[PBEsol] TaMn5 (Cmmm): mean atomic volume = 12 A^3/atom
[r2SCAN+SOC] Sr2SbSnP (P21/m, No. 11): calculated E_g (direct) = 1.011 eV
[r2SCAN+rVV10] eta-Fe5Si3, Al atom occupying a Fe lattice site (AlFe) (15-fold site), 1/20 substitution: substitution energy E_sub = 0.3 eV
[HISS+SOC] NbAgRb2S4, (010)-cut slab, ~14 Å thick, outermost S replaced by O: calculated band gap E_g = 3.5 eV
[PBEsol] HfZr3N4 (P4/mmm): density of states N(E) averaged over approximately E_F ± 0.4 eV = 0.325 states/eV per atom
[PBEsol] LaInPo2 (Amm2), (010) surface, 8.9 Å film: electron affinity = 3.7 eV
[sX-LDA] Ga2SSeTe (Cc), (010) surface, 13.7 Å film: valence band maximum below the vacuum level = 6.0 eV
[r2SCAN+SOC] Ti5P3 (P63/mcm, No. 193), Ta atom occupying a Ti lattice site (TaTi) (5-fold site), 1/20 substitution: density of states N(E) averaged over approximately E_F ± 0.4 eV = 0.783 states/eV per atom
[HSE06] SnK2Br4 (C2/m, No. 12): calculated band gap E_g = 3.1 eV
[BLYP] TiSe, (11-20)-cut slab, ~8 Å thick, outermost Se replaced by Te: density of states N(E) averaged over approximately E_F ± 0.2 eV = 0.932 states/eV per atom
[r2SCAN+SOC] PdZrHfMg (P4mm, No. 99), (110) slab, 6.9 Å thick: density of states N(E) averaged over approximately E_F ± 0.2 eV = 0.915 states/eV per atom
[LDA] SnCu2LaSb (Cmme, No. 67): density of states N(E) averaged over approximately E_F ± 0.4 eV = 0.231 states/eV per atom
[HSE06] Pd16In2Ti9 (C2/m, No. 12), widely separated impurity pair: density of states N(E) averaged over approximately E_F ± 0.4 eV = 0.319 states/eV per atom
[r2SCAN50] TaRbSBr4 (C2, No. 5): calculated maximum bandgap in the neighbourhood of the Fermi energy = 5.611 eV, calculated HOMO-LUMO gap = 5.611 eV
[PBEsol+DMFT] PtNiPb2O6 (R3), Fe substituting for Pb (site 2 of 2), 1 in 6 (remark: not the ground state): maximum long-time d-shell magnetic moment in the paramagnetic phase = 4.767 μB, maximum instantaneous local moment of a d shell = 4.790 μB
[MS1] Pt4Te3Se5 (Pm): density of states N(E) averaged over approximately E_F ± 0.4 eV = 0.353 states/eV per atom
[WC] V4N (Pm-3m, No. 221): density of states N(E) averaged over approximately E_F ± 0.4 eV = 1.153 states/eV per atom
[PBEsol] TaAg2PO6 (C2/m, No. 12): electron effective mass = 0.56 m_0
[optB88-vdW] Ti3Mo (Imma): density of states N(E) averaged over approximately E_F ± 0.2 eV = 1.387 states/eV per atom
[r²SCAN] Sr2YS3 (P-3m1): lattice parameter a = 4.103 Å, c-axis lattice parameter = 10.26 Å
[optB88-vdW] AuTi6As2 (P31m, No. 157): density of states N(E) averaged over approximately E_F ± 0.4 eV = 0.828 states/eV per atom
[PET-OMAD-S (machine-learned potential)] GaAgPdPt (P4mm, No. 99), neutral Pt-on-Pd antisite defect (PtPd), relative to the pure elements, supercell of 32 atoms: formation enthalpy = 0.1 eV
[r2SCAN+D3(BJ)] Nb2MoVS8 (Pmm2), neutral S vacancy (next to 1 Mo and 2 Nb), 24-atom cell: density of states N(E) averaged over approximately E_F ± 0.4 eV = 0.339 states/eV per atom, spin polarization ratio near the Fermi energy = -28.24 %, total spin moment per cell = 4.873 μB, largest atomic spin magnetic moment = 1.226 μB
[HSE06] KYO2 (P63/mmc), (11-20) surface, 8.6 Å film: valence band maximum below the vacuum level = 3.8 eV